{"formula": "single In adatom at a triangular-microfacet step edge (B step) on the (0001) face of Hf", "xc": "transition-state theory on RPBE with PBEsol's prefactor", "remark": "the same calculation in r2SCAN+rVV10 missed its lab check on barriers; the program warned about an electronic state", "edge-diffusion jump rate per path along the base of the step at 25 °C [s⁻¹]": 2.9e+07, "edge-diffusion jump rate per path along the base of the step at 100 °C [s⁻¹]": 2.6e+08, "edge-diffusion jump rate per path along the base of the step at 250 °C [s⁻¹]": 3.1e+09, "edge-diffusion jump rate per path along the base of the step at 400 °C [s⁻¹]": 1.2e+10}
{"formula": "ferroelectric orthorhombic HfO₂", "case": "Si atom occupying a Hf lattice site next to an Al atom occupying a Hf lattice site (SiHf–AlHf), charge 0, spin 1/2, about C1 symmetry, nucleus: O with 1 Si at 1.67 Å and 2 Hf at 2.22 to 2.33 Å, 2.67 Å from the atom with the most spin", "xc": "r2SCAN on HSE06 geometries", "remark": "a lower, rearranged state exists; the electron may be partly the host's own; the sign means little, as η is near 1", "¹⁷O quadrupole coupling constant [MHz]": 4.31}
{"formula": "N on O's site in amorphous In-Ga-Zn oxide (In:Ga:Zn = 2:2:1)", "case": "at an O site originally bonded to Ga at 1.85 Å, Ga at 1.86 Å, In at 2.25 Å", "xc": "HSE06 (relaxed in HSE06)", "remark": "a learned potential made the glass; not checked against measurements, and a related check on crystals missed; one site in one model; includes a lasting rearrangement of the glass", "effective Hubbard correlation energy U of the defect [eV]": -0.02}
{"formula": "a bilayer of WSSe (Se-W-S from the bottom) on WSSe (S-W-Se from the bottom) in AbA AbA stacking", "case": "at +2% biaxial strain, sites lettered from the bottom, anions in capitals", "xc": "r2SCAN+rVV10", "remark": "not checked against measurements", "energy difference ΔE with respect to the AbA BcB stacking order [meV per unit cell]": 66.87, "distance from the top atomic plane of the lower layer to the bottom atomic plane of the upper layer [angstrom]": 3.894}
{"formula": "gaseous AuI2", "case": "name: gold diiodide", "xc": "binary-encounter-Bethe (BEB) theory on Hartree-Fock orbitals with an ωB97M-V threshold", "remark": "not checked against measurements", "total ionization cross section at an incident electron energy of 10 eV [Å²]": 0.364, "total ionization cross section at an incident electron energy of 12 eV [Å²]": 1.45}
{"formula": "TaSi₂", "sg": "P6₂22", "case": "Sb atom occupying a Si lattice site (SbSi), element-rich limits at μ_i = μ_i(pure element) or where a vacancy formation energy reaches zero, other compounds neglected", "xc": "PBEsol on r2SCAN geometries", "remark": "not checked against measurements", "Sb impurity formation energy in the Ta-rich limit, referenced to bulk Sb [eV]": 1.02, "Sb impurity formation energy in the Si-rich limit, referenced to bulk Sb [eV]": 1.90}
{"formula": "CH₂N(CH₂)CH₂* → CH₂N(CH)CH₂* + H* on Pt(111)", "xc": "rev-vdW-DF2", "remark": "not checked against measurements", "ΔE of reaction with adsorbates at infinite separation [eV]": 0.89}
{"formula": "NiCl₂(101̄4)", "case": "ligand transfer Cl* + Sn(acac)2 → acac* + SnCl(acac), which hands acac to a top Ni atom (originally bonded to 5 Cl), surface unit cell of 1.44 nm²", "xc": "r2SCAN+rVV10", "remark": "not checked against measurements", "energy of the separated products relative to the separated reactants [eV]": -0.31}